Calculated properties

## aqueous conversion of [Mn(C2O4)(OH)(H2O)3]⁻ (octahedral, sextet, ligand bound by 2 carboxyl O) to [Mn(C2O4)(OH)(H2O)2]⁻ (trigonal bipyramidal, sextet, ligand bound by 2 carboxyl O), balanced by liquid water; ligand, in any protonation state: oxalate
LC-ωPBE-D3(BJ)/SMD//B3LYP-D4 with no outer waters results
remark: not checked against measurements
ΔG°(25 °C): -7.4 kJ/mol

## aqueous conversion of [Cu(C8H4O4)(H2O)2]⁻ (T-shaped, singlet, ligand bound by 1 carboxyl O) to [Cu(C8H4O4)(H2O)]⁻ (linear, singlet, ligand bound by 1 carboxyl O), balanced by liquid water; ligand, in any protonation state: phthalate
ωB97M-V/SMD//B3LYP-D4 with no outer waters results
remark: not checked against measurements
ΔG°(25 °C): -1.8 kJ/mol

## the aqueous conversion of [La(NH2OH)(OH)(H2O)6]²⁺ (square antiprismatic, singlet, ligand bound by 1 amine N, protonated at O on N) to [La(NH2O)(H2O)6]²⁺ (dodecahedral, singlet, ligand bound by 1 O on N and 1 amine N), balanced by liquid water; ligand, in any protonation state: hydroxylamine
LC-ωPBE-D3(BJ)/SMD//B3LYP-D4 with no outer waters results
remark: not checked against measurements
ΔG°(25 °C): -4.8 kJ/mol

## aqueous conversion of [WO2(C3H3O4)2(H2O)] (distorted octahedral, singlet, ligand bound by 3 carboxyl O, protonated at carboxyl O ×2) to [WO2(C3H3O4)(C3H4O4)(OH)] (octahedral, singlet, ligand bound by 3 carboxyl O, protonated at carboxyl O ×3), balanced by liquid water; ligand, in any protonation state: malonate
LC-ωPBE-D3(BJ)/SMD//B3LYP-D4 with no outer waters results
remark: not checked against measurements
ΔG°(25 °C): -12.9 kJ/mol

## the aqueous conversion of [Fe(C4H5NO4)(H2O)3]⁺ (distorted octahedral, sextet, ligand bound by 1 amine N and 2 carboxyl O) to [Fe(C4H5NO4)(H2O)4]⁺ (capped trigonal prismatic, sextet, ligand bound by 1 amine N and 2 carboxyl O), balanced by liquid water; ligand, in any protonation state: iminodiacetate
r2SCAN-D4/SMD//B3LYP-D4 with no outer waters results
remark: not checked against measurements
ΔG°(25 °C): 18.3 kJ/mol

## aqueous conversion of [Mg(C2H3O2)(OH)(H2O)4] (octahedral, singlet, ligand bound by 1 carboxyl O) to [Mg(C2H3O2)(OH)(H2O)3] (octahedral, singlet, ligand bound by 2 carboxyl O), balanced by liquid water; ligand, in any protonation state: acetate
LC-ωPBE-D3(BJ)/SMD//B3LYP-D4 with no outer waters results
remark: not checked against measurements
ΔG°(25 °C): -6.0 kJ/mol

## aqueous conversion of [Ce(C6H8N3O2)(H2O)7]²⁺ (tricapped trigonal prismatic, doublet, ligand bound by 1 amine N and 1 carboxyl O, protonated at ring N) to [Ce(C6H8N3O2)(H2O)5]²⁺ (square antiprismatic, doublet, ligand bound by 1 amine N, 1 carboxyl O and 1 ring N, protonated at ring N), balanced by liquid water; ligand, in any protonation state: L-histidinate
ωB97M-V/SMD//B3LYP-D4 with no outer waters results
remark: not checked against measurements
ΔG°(25 °C): -10.0 kJ/mol

## aqueous conversion of [Ti(C2H3O2)2(OH)3]⁻ (distorted octahedral, singlet, ligand bound by 3 carboxyl O) to [TiO(C2H3O2)2(OH)]⁻ (octahedral, singlet, ligand bound by 4 carboxyl O), balanced by liquid water; ligand, in any protonation state: acetate
r2SCAN-D4/SMD//B3LYP-D4 with no outer waters results
remark: not checked against measurements
ΔG°(25 °C): 5.5 kJ/mol

## aqueous conversion of [Hf(C4H4O4)(OH)2(H2O)2] (octahedral, singlet, ligand bound by 2 carboxyl O) to [Hf(C4H5O4)(OH)3(H2O)2] (octahedral, singlet, ligand bound by 1 carboxyl O, protonated at carboxyl O), balanced by liquid water; ligand, in any protonation state: succinate
ωB97M-V/SMD//B3LYP-D4 with no outer waters results
remark: not checked against measurements
ΔG°(25 °C): 13.3 kJ/mol

## the aqueous conversion of [In(C3H4N2)3(H2O)3]³⁺ (octahedral, singlet, ligand bound by 3 ring N, protonated at ring N ×3) to [In(C3H4N2)3(H2O)4]³⁺ (pentagonal bipyramidal, singlet, ligand bound by 3 ring N, protonated at ring N ×3), balanced by liquid water; ligand, in any protonation state: imidazole
ωB97M-V/SMD//B3LYP-D4 with no outer waters results
remark: not checked against measurements
ΔG°(25 °C): 19.2 kJ/mol

## the aqueous conversion of [Cu(C4H4O4)(H2O)]⁻ (distorted T-shaped, singlet, ligand bound by 2 carboxyl O) to [Cu(C4H5O4)(OH)]⁻ (linear, singlet, ligand bound by 1 carboxyl O, protonated at carboxyl O), balanced by liquid water; ligand, in any protonation state: succinate
r2SCAN-D4/SMD//B3LYP-D4 with no outer waters results
remark: not checked against measurements
ΔG°(25 °C): -6.7 kJ/mol

## the aqueous conversion of [Cd(C2H3O2)2(H2O)3] (distorted octahedral, singlet, ligand bound by 3 carboxyl O) to [Cd(C2H3O2)2(H2O)2] (octahedral, singlet, ligand bound by 4 carboxyl O), balanced by liquid water; ligand, in any protonation state: acetate
PBE0-D3(BJ)/SMD//B3LYP-D4 with no outer waters results
remark: not checked against measurements
ΔG°(25 °C): -3.6 kJ/mol

## aqueous conversion of [Ru(H2PO4)(OH)3(H2O)2] (octahedral, triplet, ligand bound by 1 phosphoryl O, protonated at phosphoryl O ×2) to [Ru(H2PO4)(OH)3(H2O)2] (octahedral, singlet, ligand bound by 1 phosphoryl O, protonated at phosphoryl O ×2), ligand, in any protonation state: phosphate
PBE0-D3(BJ)/SMD//B3LYP-D4 with no outer waters results
remark: not checked against measurements
ΔG°(25 °C): 36.9 kJ/mol

## aqueous conversion of [TiO(C2H4NO2)2(OH)2]²⁻ (distorted octahedral, singlet, ligand bound by 2 amine N and 1 carboxyl O) to [TiO(C2H4NO2)2(OH)2]²⁻ (octahedral, singlet, ligand bound by 1 amine N and 2 carboxyl O), ligand, in any protonation state: glycinate
r2SCAN-D4/SMD//B3LYP-D4 with no outer waters results
remark: not checked against measurements
ΔG°(25 °C): -5.6 kJ/mol

## the aqueous conversion of [AsO2(HPO4)(OH)]²⁻ (tetrahedral, singlet, ligand bound by 1 phosphoryl O, protonated at phosphoryl O) to [As(PO4)(OH)4]²⁻ (trigonal bipyramidal, singlet, ligand bound by 1 phosphoryl O), balanced by liquid water; ligand, in any protonation state: phosphate
r2SCAN-D4/SMD//B3LYP-D4 with no outer waters results
remark: not checked against measurements
ΔG°(25 °C): 20.9 kJ/mol

## aqueous conversion of [La(C6H5O7)(OH)(H2O)5]⁻ (square antiprismatic, singlet, ligand bound by 2 carboxyl O, protonated at alcohol O) to [La(C6H5O7)(OH)(H2O)4]⁻ (dodecahedral, singlet, ligand bound by 1 alcohol OH and 2 carboxyl O, protonated at coordinated alcohol O), balanced by liquid water; ligand, in any protonation state: citrate
PBE0-D3(BJ)/SMD//B3LYP-D4 with no outer waters results
remark: not checked against measurements
ΔG°(25 °C): -12.2 kJ/mol

## aqueous conversion of [Ni(C2H4NO2)3]⁻ (octahedral, triplet, ligand bound by 3 amine N and 3 carboxyl O) to [Ni(C2H4NO2)3(H2O)]⁻ (octahedral, triplet, ligand bound by 3 amine N and 2 carboxyl O), balanced by liquid water; ligand, in any protonation state: glycinate
ωB97M-V/SMD//B3LYP-D4 with no outer waters results
remark: not checked against measurements
ΔG°(25 °C): 25.2 kJ/mol

## aqueous conversion of [Te(C6H4O2)(OH)2] (seesaw, singlet, ligand bound by 2 phenolic O) to [Te(C6H4O2)(OH)2(H2O)] (square pyramidal, singlet, ligand bound by 2 phenolic O), balanced by liquid water; ligand, in any protonation state: catecholate
ωB97M-V/SMD//B3LYP-D4 with no outer waters results
remark: not checked against measurements
ΔG°(25 °C): 8.4 kJ/mol

## the aqueous conversion of [CeF4(H2O)3]⁻ (distorted capped trigonal prismatic, doublet) to [CeF4(H2O)2]⁻ (octahedral, doublet), balanced by liquid water
r2SCAN-D4/SMD//B3LYP-D4 with no outer waters results
remark: not checked against measurements; Ce's f orbital was held fixed, which can move it by several kJ/mol
ΔG°(25 °C): -7.5 kJ/mol

## aqueous conversion of [Sc(H2PO4)2(H2O)4]⁺ (octahedral, singlet, ligand bound by 2 phosphoryl O, protonated at phosphoryl O ×4) to [Sc(H2PO4)2(H2O)5]⁺ (capped trigonal prismatic, singlet, ligand bound by 2 phosphoryl O, protonated at phosphoryl O ×4), balanced by liquid water; ligand, in any protonation state: phosphate
PBE0-D3(BJ)/SMD//B3LYP-D4 with no outer waters results
remark: not checked against measurements
ΔG°(25 °C): 12.8 kJ/mol

## aqueous conversion of [CuF3(H2O)3] (octahedral, triplet) to [CuF3(H2O)2] (square pyramidal, singlet), liquid water as the balancing species
PBE0-D3(BJ)/SMD//B3LYP-D4 with no outer waters results
remark: not checked against measurements
ΔG°(25 °C): 20.2 kJ/mol

## the aqueous conversion of [Y(C2HO4)(H2O)6]²⁺ (square antiprismatic, singlet, ligand bound by 2 carboxyl O, protonated at carboxyl O) to [Y(C2HO4)(H2O)8]²⁺ (capped square antiprismatic, singlet, ligand bound by 1 carboxyl O, protonated at carboxyl O), balanced by liquid water; ligand, in any protonation state: oxalate
PBE0-D3(BJ)/SMD//B3LYP-D4 with no outer waters results
remark: not checked against measurements
ΔG°(25 °C): 30.1 kJ/mol

## aqueous conversion of [Fe(C6H12NO4)(H2O)2]²⁺ (distorted octahedral, sextet, ligand bound by 2 alcohol OH, 1 amine N and 1 carboxyl O, protonated at coordinated alcohol O ×2) to [Fe(C6H13NO4)(OH)(H2O)3]²⁺ (octahedral, sextet, ligand bound by 1 alcohol OH and 1 carboxyl O, protonated at alcohol O, amine N and coordinated alcohol O), balanced by liquid water; ligand, in any protonation state: bicinate
r2SCAN-D4/SMD//B3LYP-D4 with no outer waters results
remark: not checked against measurements
ΔG°(25 °C): 9.7 kJ/mol

## aqueous conversion of [Mn(C2H4NO2)2(H2O)2] (octahedral, sextet, ligand bound by 2 amine N and 2 carboxyl O) to [Mn(C2H4NO2)2(H2O)3] (octahedral, sextet, ligand bound by 1 amine N and 2 carboxyl O), balanced by liquid water; ligand, in any protonation state: glycinate
ωB97M-V/SMD//B3LYP-D4 with 12 explicit outer waters and a learned potential's vibrations results
remark: not checked against measurements; unsure by about 10 kJ/mol
ΔG°(25 °C): 5.0 kJ/mol